Within r2SCAN meta-GGA, the (100) surface plane of tetragonal Nb$_2$TiB$_2$ (P4/mbm) (12.2 Å thin film) is found to have a calculated VBM–CBM gap of 0.00 eV. Within HSE12s, the (11$\bar{2}$0) surface plane of hexagonal Sn$_2$CdMgK$_4$ (P$\bar{6}$m2) (7.8 Å thin film) (remark: doubtful: the gap is so narrow that the bands may be crossed or inverted) is found to have a calculated VBM–CBM gap of 0.06 eV. A (100) surface slab of Ga$_2$Sc$_4$O (ca. 8 Å thick, in the ordered crystal's own setting, outermost Sc sites occupied by Lu) was studied in HISS, where its calculated VBM–CBM gap equals 0.00 eV. The (110) surface plane of monoclinic Cr$_2$ScTe$_4$ (C2/m) (11.3 Å thin film) was studied in HSE12s, where its calculated VBM–CBM gap equals 0.00 eV.